DFT results

According to r²SCAN on HSE06 geometries, cobalt at an interstitial site in 4H-SiC (P6₃mc, #186) (4H polytype, charge +1, spin 1, about C3v symmetry, nucleus: C with 4 Si at 1.88 to 1.90 Å, 5.01 Å from the atom with the most spin, mean of 6 alike) (remark: in a test radical the isotropic part was over 25% off the all-electron value) has an isotropic ¹³C hyperfine coupling constant of 1.83 MHz and a b(¹³C) (where A∥ = a + 2b) of 0.22 MHz.